DFT results

TaNb2W3C5 in No. 8, +1% biaxial strain in the (010) plane | r2SCAN meta-GGA | D(E) averaged from about 0.4 eV below to about 0.4 eV above E_F 0.377 states/eV per atom | ΔE vs. the undeformed cell 3.756 meV atom⁻¹ | mean biaxial stress (tension positive) 5.187 GPa